Q: What does rev-vdW-DF2 on r2SCAN+rVV10 geometries give for the reaction Si-CH3 + H2S → Si-SH + CH4 of one molecule with one Si-CH3 bond in a-SiCN:H (39 at.% H, Si36N22C28H54) (one bond chosen as representative, 1.86 Å long, coordination 2 N + 2 C at the attacked Si and 3 H + 1 Si at the leaving C, angles to the bond at that C 110°, 111°, 112°) (remark: not checked against measurements; the glass is a bond-switching model)?
A: The energy of the molecular precursor state relative to the gas-phase molecule plus the empty glass is -0.18 eV.

Task: estimate the rev-vdW-DF2 on r2SCAN+rVV10 geometries result for the reaction Si-CH3 + H2O → Si-OH + CH4 of one molecule with one Si-CH3 bond in organosilica glass (SiCOH) with Si:CH3 = 3:2 (model composition Si27C18O45H54) (one bond selected for low ETS, r = 1.83 Å, θ(Si–C–X) = 110°/111°/113°, nearest neighbors of attacked Si: 3 O and 1 C, of leaving C: 3 H and 1 Si) (remark: not checked against measurements; the glass is a bond-switching model).
Answer: energy of the molecular precursor state relative to the gas-phase molecule plus the empty glass -0.35 eV